First-principles data

With r²SCAN+rVV10, we obtain for GaAuO2 (I4_1/a) a density of 9.02 g/cm3, an energy above the convex hull of competing phases of 320 meV atom⁻¹ and an atomisation energy per atom of 4.19 eV atom⁻¹.
With r²SCAN, we obtain for RuSrSbO6 (P312) a maximum local magnetic moment of 1.57 μ_B, a spontaneous magnetization of 0.00 T and a FM stabilisation energy against the most favourable competing order of -24.7 meV per magnetic atom.